Compound & Symmetry & Case & Method & Remark & Result \\
\hline
hydroxylated α-Al$_{2}$O$_{3}$(0001) termination with 15.3 μ-OH/nm² & - & Cl atom (in Cl2Zr; bonded to Zr; one of 2 alike) of the adsorbed product of the step O-H* + O-ZrCl3* → (O)2ZrCl2* + HCl (earlier: ZrCl4 binds at O-H and loses Cl as HCl), at a coverage of 0.73/nm² & r2SCAN ΔSCF on r2SCAN+rVV10 geometries & not checked against measurements; the product may have lower forms & Cl 2p3/2 core-level shift (CLS) from the line of Cl bound to Zr in gas-phase ZrCl$_{4}$ -3.42 eV; Cl 2p3/2 BE shift, initial-state part (reference: Cl bonded to Zr in gas-phase ZrCl$_{4}$) -2.69 eV; final-state term of ΔBE(Cl 2p3/2) vs. gas-phase ZrCl$_{4}$ (reference Cl bonded to Zr) -0.73 eV \\
HfO$_{4}$Zr & Pc & Pt incorporated on the Hf sublattice (Pt$_{\mathrm{Hf}}$), polar orthorhombic phase, Hf and Zr in alternate (001) planes, charge +1, spin 1/2, about C1 symmetry, nucleus: O with 1 Pt at 2.03 Å, 2 Zr at 2.13 to 2.28 Å and 1 Hf at 2.47 Å, 3.16 Å from the atom with the most spin & r2SCAN on HSE06 geometries & in a test radical the isotropic part was over 25% off the all-electron value & ¹⁷O hyperfine coupling (A$_{xx}$ + A$_{yy}$ + A$_{zz}$)/3 -11.3 MHz; anisotropic part b of the ¹⁷O hyperfine interaction (A∥ = a$_{iso}$ + 2b) -9.64 MHz \\
tetragonal SrTiO3 & I4/mcm & Ag on Ti's site, charge -2, spin 1/2, about Ci symmetry, nucleus: O with 1 Ti at 1.80 Å, 1 Ag at 2.15 Å and 3 Sr at 2.53 to 2.98 Å, 2.15 Å from the atom with the most spin, mean of 2 alike & r2SCAN on HSE06 geometries & some of the distortion may be the host's own; in a test radical the isotropic part was over 25% off the all-electron value & ¹⁷O hyperfine coupling (A$_{xx}$ + A$_{yy}$ + A$_{zz}$)/3 -43.0 MHz; anisotropic part b of the ¹⁷O hyperfine interaction (A∥ = a$_{iso}$ + 2b) -11.6 MHz \\
single Ni atom adsorbed on the S side of free-standing 2H Janus MoSSe monolayer & - & - & rev-vdW-DF2 & such values missed their lab check & (1+/0) defect level above the top of the valence band -0.12 eV; (1+/0) defect level below the bottom of the conduction band 1.74 eV; ε(+1/0) − E$_{vac}$ -5.99 eV \\
the aqueous equilibrium [WO4]²⁻ + C2H4O3 ⇌ [WO2(C2H2O3)(OH)2]²⁻ & - & ligand, in any protonation state: glycolate & LC-ωPBE-D3(BJ)/SMD//B3LYP-D4 with no outer waters & not checked against measurements, and ωB97M-V/SMD's mean absolute error on binding constants is 9.3 log units & common logarithm of the reaction equilibrium constant at 25 °C 5.3 \\
AlH$_{2}$(CH$_{2}$CHCH$_{2}$) adsorbed on the (10$\bar{1}$1) facet of Ni$_{2}$Al$_{3}$ with Al as the terminating layer & - & - & RPBE//rev-vdW-DF2 & the same calculation in rev-vdW-DF2 missed its lab check & surface binding energy of the adsorbate, E$_{b}$ (negative if bound) -1.77 eV; ΔE$_{f}$ (vs. Al(s), CH$_{4}$(g), H$_{2}$(g)) 2.58 eV \\
MoO$_{2}$Cl$_{2}$* on Si-terminated Mo$_{3}$Si(110) precovered by N(CH$_{3}$)$_{2}$* at 3.7 nm⁻² & - & A = 1.35 nm² & rev-vdW-DF2 & this method missed its lab check on clean surfaces; the layer rearranges into a higher form than its reference, and a lower one may exist; it may split as it lands; the search may have missed a lower arrangement of the layer & coverage-induced change in adsorption energy from the clean surface (positive if weaker) 0.44 eV \\
amorphous Ga-Zn oxide (Ga:Zn = 1:1) & - & Ga atom (bonded to 4 O; 2.71 Å from the defect) at an O vacancy holding one H (charge -1; as H on metal; the missing O was bonded to 2 Ga and 1 Zn; nearest metals Ga at 1.2 Å, Ga at 1.8 Å, Zn at 2.1 Å, Ga at 3.4 Å and Ga at 3.7 Å) & r²SCAN & such values missed their lab check; a learned potential made the glass; metals trap two of the electrons; the sign means little, as η is near 1 & nuclear quadrupole coupling constant C_Q of ⁷¹Ga -23.7 MHz; asymmetry parameter η of the electric field gradient tensor 0.96 \\